Computed values

- Fe2Al3Si3 (P21/c), neutral Al vacancy, site 4e at 0.49 0.05 0.17, Al-rich: DFT-r2SCAN (remark: ends as Si on Al's site beside a vacancy of Si) unrelaxed formation energy 2.13 eV, change of net moment 0.0 μB